First-principles data

- interstitial F at the metastable form of the coincidence interface of Si-terminated NiSi2(111) with N-terminated TiN(111), one solute per 0.88 nm² of interface, lattice-matched at 7:12 surface cells with a 10.9° twist, mismatch strain of -2.8% and -2.8% taken up by TiN: r2SCAN (remark: not checked against measurements; an idealized interface, with no sites tried inside the TiN; the clean interface may be only metastable) most negative segregation energy from an interstitial site in bulk NiSi2 (negative if segregation is favoured) -2.06 eV